Compound	Symmetry	Method	Remark	Result
Ni3Fe2(1 1 -2) surface	C2/m, no. 12	PET-MAD, on structures that it relaxed and DFT didn't	on (11−2)	energy barrier for dissociating gaseous H2 on the surface from a machine learning force field (MLFF), with structures optimised by the same model 0.00 eV
ReWTa2	Fm-3m, no. 225	revTPSS	-	mean atomic volume 16 Å³ per atom
AlAu3Pd4(1 0 0) surface	I4/mmm, no. 139	DFT-r2SCAN	-	surface formation energy 1.4 J/m²
Ta5As4	I4/m, no. 87	r2SCAN+rVV10	-	rigidity modulus 82 GPa; Young's modulus E 206 GPa